Simulation summary

At the rev-vdW-DF2 level, H at a subsurface interstitial site of Al-terminated RuAl(100) (1.4 H nm⁻², minimum-energy subsurface site no deeper than 2.15 Å) (remark: has an imaginary mode, so a lower structure may lie near) shows a height of H relative to the top atomic plane of the clean surface of -2.69 angstrom, a nearest H–Ru separation of 1.67 angstrom and a net Bader charge of H of -0.45 e. According to rev-vdW-DF2, H in place of one Al atom 5.3 Å below the Al-terminated Al3Ta(110) surface (H sits at the side of the vacancy, whose formation is included) has a height of H relative to the top atomic plane of the clean surface of -6.16 angstrom, an off-center displacement of H of 1.21 angstrom, a nearest H–Ta separation of 1.84 angstrom, a nearest H–Al separation of 2.10 angstrom, a net Bader charge of H of -0.61 e and a largest shift in a host atom's position of 0.24 angstrom. At the rev-vdW-DF2 level, the TS for inward diffusion of H at Pd(100) (H coverage 1.6 × 10¹⁴ cm⁻², lowest-energy adsorption site ↔ lowest-energy subsurface site no deeper than 2.15 Å) shows a height of H relative to the top atomic plane of the clean surface of -0.54 angstrom, a nearest H–Pd separation of 1.72 angstrom and a net Bader charge of H of -0.04 e. At the rev-vdW-DF2 level, subsurface hydrogen occupying an interstitial position in Rh(111) (least strongly bound atom of the H adlayer (14.2 nm⁻², 8 per cell), lowest-energy site at a depth of 2.15 to 4.3 Å, other adatoms remaining on the surface) shows a height of H relative to the top atomic plane of the clean surface of -3.27 angstrom, a nearest H–Rh separation of 1.91 angstrom, a distance between H and its nearest H neighbour in the adsorbed layer of 4.58 angstrom and a net Bader charge of H of -0.06 e. According to rev-vdW-DF2, subsurface interstitial H under the Al/Sc-terminated Al3Sc(111) surface (the most weakly bound atom of an adsorbed layer of 10.3 H atoms/nm² (9 per cell), with the others left on the surface, most stable site 2.15 to 4.3 Å deep) has a height of H relative to the top atomic plane of the clean surface of -3.73 angstrom, a nearest H–Al separation of 1.81 angstrom, a nearest H–Sc separation of 2.06 angstrom, a distance between H and its nearest H neighbour in the adsorbed layer of 4.69 angstrom and a net Bader charge of H of -0.97 e. According to rev-vdW-DF2, subsurface hydrogen occupying an interstitial position in Mo(110) (H coverage of 1.8 atoms/nm², most favorable site 2.15 to 4.3 Å beneath the surface) has a height of H relative to the top atomic plane of the clean surface of -3.77 angstrom, a nearest H–Mo separation of 1.84 angstrom and a net Bader charge of H of -0.48 e. According to rev-vdW-DF2, H in place of one Cu atom 1.0 Å below the Al-terminated θ-CuAl2(001) surface (H sits at the side of the vacancy, whose formation is included) has a height of H relative to the top atomic plane of the clean surface of 0.76 angstrom, an off-center displacement of H of 2.02 angstrom, a nearest H–Al separation of 1.79 angstrom, a net Bader charge of H of -0.81 e and a largest shift in a host atom's position of 0.36 angstrom. According to rev-vdW-DF2, the hydrogen atom adsorbed on the (111) surface of copper (H coverage 15.8 atoms/nm² (8 per cell), most weakly bound adatom at its most stable site, the rest staying adsorbed) has a height of H relative to the top atomic plane of the clean surface of 0.96 angstrom, a nearest H–Cu separation of 1.69 angstrom, a distance between H and its nearest H neighbour in the adsorbed layer of 2.47 angstrom and a net Bader charge of H of -0.22 e. At the rev-vdW-DF2 level, the transition state for diffusion of H into the Ir(111) surface (the most weakly bound atom of an adsorbed layer of 10.3 H atoms/nm² (6 per cell), with the others left on the surface, between its most stable site up to 2.15 Å deep and that 2.15 to 4.3 Å deep) shows a height of H relative to the top atomic plane of the clean surface of -2.17 angstrom, a nearest H–Ir separation of 1.70 angstrom, a distance between H and its nearest H neighbour in the adsorbed layer of 3.83 angstrom and a net Bader charge of H of -0.12 e. At the rev-vdW-DF2 level, subsurface interstitial H under the Ru/Si-terminated CsCl-type RuSi(110) surface (1.4 H atoms/nm², most stable site 2.15 to 4.3 Å deep) shows a height of H relative to the top atomic plane of the clean surface of -2.74 angstrom, a nearest H–Ru separation of 1.68 angstrom, a nearest H–Si separation of 1.86 angstrom and a net Bader charge of H of -0.35 e. According to rev-vdW-DF2, subsurface hydrogen occupying an interstitial position in Ru(10-10) (1.4 H nm⁻², minimum-energy subsurface site no deeper than 2.15 Å) has a height of H relative to the top atomic plane of the clean surface of -1.32 angstrom, a nearest H–Ru separation of 1.81 angstrom and a net Bader charge of H of -0.15 e. According to rev-vdW-DF2, the transition state for diffusion of H into the Sc-terminated ScSi(010) surface (axes c < a < b, 1.7 H atoms/nm², between its most stable site on the surface and that up to 2.15 Å deep) has a height of H relative to the top atomic plane of the clean surface of -1.10 angstrom, a nearest H–Si separation of 1.75 angstrom, a nearest H–Sc separation of 1.82 angstrom and a net Bader charge of H of -0.69 e. At the rev-vdW-DF2 level, subsurface H interstitial at the Si-terminated (112) surface of tetragonal WSi<sub>2</sub> (weakest-bound H at 9.7 atoms/nm² (8/cell), most stable subsurface site at depth ≤ 2.15 Å, others still adsorbed) shows a height of H relative to the top atomic plane of the clean surface of -2.79 angstrom, a nearest H–Si separation of 1.78 angstrom, a nearest H–W separation of 1.79 angstrom, a distance between H and its nearest H neighbour in the adsorbed layer of 4.31 angstrom and a net Bader charge of H of -0.53 e. At the rev-vdW-DF2 level, the transition state for diffusion of H into the Nb(110) surface (1.6 H atoms/nm², between its most stable site up to 2.15 Å deep and that 2.15 to 4.3 Å deep) shows a height of H relative to the top atomic plane of the clean surface of -2.22 angstrom, a nearest H–Nb separation of 1.84 angstrom and a net Bader charge of H of -0.60 e. According to rev-vdW-DF2, H at a subsurface interstitial site of Al-terminated Al<sub>3</sub>Ti(110) (1.4 H nm⁻², minimum-energy subsurface site no deeper than 2.15 Å) has a height of H relative to the top atomic plane of the clean surface of -2.32 angstrom, a nearest H–Al separation of 1.87 angstrom, a nearest H–Ti separation of 1.93 angstrom and a net Bader charge of H of -0.89 e. According to rev-vdW-DF2, subsurface H interstitial at the Si-terminated C54 TiSi<sub>2</sub>(111) surface (axes a < b < c, the most weakly bound atom of an adsorbed layer of 10.3 H atoms/nm² (7 per cell), with the others left on the surface, most stable site 2.15 to 4.3 Å deep) (remark: the clean surface is partly reconstructed; the layer reconstructs the surface, and other reconstructions may be lower) has a height of H relative to the top atomic plane of the clean surface of -3.65 angstrom, a nearest H–Si separation of 1.80 angstrom, a nearest H–Ti separation of 1.83 angstrom, a distance between H and its nearest H neighbour in the adsorbed layer of 4.66 angstrom and a net Bader charge of H of -0.60 e. According to rev-vdW-DF2, atomic H on the Al/Ni-terminated NiAl(110) surface (the most weakly bound atom of an adsorbed layer of 10.0 H atoms/nm² (7 per cell), with the others left on the surface, most stable site) has a height of H relative to the top atomic plane of the clean surface of 1.13 angstrom, a nearest H–Ni separation of 1.60 angstrom, a nearest H–Al separation of 1.99 angstrom, a distance between H and its nearest H neighbour in the adsorbed layer of 2.39 angstrom and a net Bader charge of H of -0.55 e. At the rev-vdW-DF2 level, H in place of one Co atom 3.8 Å below the Si-terminated CoSi2(111) surface (H sits at the side of the vacancy, whose formation is included) shows a height of H relative to the top atomic plane of the clean surface of -3.69 angstrom, an off-center displacement of H of 0.97 angstrom, a nearest H–Si separation of 1.70 angstrom, a net Bader charge of H of -0.68 e and a largest shift in a host atom's position of 0.16 angstrom. According to rev-vdW-DF2, the transition state for H diffusion into Ni/Si-terminated NiSi(010) (axes b < a < c, 1.7 H atoms/nm², between its most stable site on the surface and that up to 2.15 Å deep) has a height of H relative to the top atomic plane of the clean surface of -0.89 angstrom, a nearest H–Ni separation of 1.55 angstrom, a nearest H–Si separation of 1.77 angstrom and a net Bader charge of H of -0.32 e. According to rev-vdW-DF2, the transition state for diffusion of H into the ferromagnetic Co(0001) surface (2.1 H/nm², most stable subsurface site at depth ≤ 2.15 Å ↔ most stable site at depth 2.15–4.3 Å) has a height of H relative to the top atomic plane of the clean surface of -1.90 angstrom, a nearest H–Co separation of 1.54 angstrom, a net Bader charge of H of -0.22 e and a change in the slab's magnetic moment of -0.7 μB.